Simulation summary

We ran HSE06 on the (Si_Al + N_O) complex in rhombohedral LaAlO3 (space group No. 167) (lowest-energy structure taken separately for each charge) (remark: rough, as the host's stress is far from linear; not checked against measurements) and found that its pressure coefficient of the transition level's height above the valence band (+1/0) is -3 meV/GPa and its pressure coefficient of the transition level's depth below the conduction band (+1/0) is -6 meV/GPa.

When the (V_S + Cl_S) complex in zinc blende ZnS (space group No. 216) (lowest-energy structure taken separately for each charge) is calculated with HSE06 (remark: the pair may not be bound; energies and stresses disagree on it; not checked against measurements), the pressure coefficient of the transition level's height above the valence band (+3/+1) is -127 meV/GPa and the pressure coefficient of the transition level's depth below the conduction band (+3/+1) is 190 meV/GPa.

We ran DD-r2SCAN on the (Mg_Si + C_O) complex in low quartz (SiO2) (lowest-energy structure taken separately for each charge) (remark: the spin is unsure; depends on the cell's size; its two charges lie on unlike sites or axes; not checked against measurements) and found that its pressure coefficient of the transition level's height above the valence band (0/-1) is 60 meV/GPa and its pressure coefficient of the transition level's depth below the conduction band (0/-1) is 69 meV/GPa.